Simulation summary

[vdW-DF3-opt2] As2Hg [P-3m1], (11-20) surface, 9.2 Å thick (remark: doubtful: it includes the strain energy of another functional's geometry): surface formation energy = 0.38 J/m^2